DFT results

[DFT-r2SCAN] monoclinic Ag₂B₂Se₃S [C2]: rms vibrational amplitude of Se in the a direction at 298 K = 0.111 Å, Se rms displacement from equilibrium along b, ⟨u_b²⟩^(1/2), at 298 K = 0.091 Å, rms displacement of Se along c at 298 K = 0.089 Å, rms vibrational amplitude of S in the a direction at 298 K = 0.088 Å, S rms displacement from equilibrium along b, ⟨u_b²⟩^(1/2), at 298 K = 0.088 Å, rms displacement of S along c at 298 K = 0.090 Å
[DFT-r2SCAN] orthorhombic Ca₈Pd₃Au₂ [Cmmm]: principal EFG component Vzz at the Au site = -6.79 ×10²¹ V/m², ηQ(Au) = 0.03, Au quadrupolar coupling constant CQ (absolute value) = 89.8 MHz, highest nuclear quadrupole resonance frequency of gold = 44.9 MHz
[r²SCAN with HSE06 band edges] TiSb on Ge(110) (remark: this method failed its lab check): hole injection barrier = 0.16 eV
[DFT-r2SCAN] tetragonal AgIn₈ [I4/mmm]: formation energy relative to the convex hull = 55 meV atom⁻¹
[r²SCAN+rVV10] NiPdAu2Bi6 [P21/c]: principal EFG component Vzz at the Au site = 6.52 ×10²¹ V/m², ηQ(Au) = 0.43, Au quadrupolar coupling constant CQ (absolute value) = 86.2 MHz, highest nuclear quadrupole resonance frequency of gold = 44.4 MHz
[r²SCAN+U+rVV10] Rb6Co3Cl14 [P1]: average Rb Bader charge = 0.87 e, average Co Bader charge = 1.36 e, average Cl Bader charge = -0.66 e
[DFT-r2SCAN] hexagonal SrHg₂ [P6/mmm]: principal EFG component Vzz at the Hg site = 36.9 ×10²¹ V/m², ηQ(Hg) = 0.00
[DFT-HSE06] zinc-blende GeSi [F-43m], W on Ge's site: (−1/0) level relative to the valence band maximum = 0.78 eV, (−1/0) level's depth below the conduction band minimum = 0.32 eV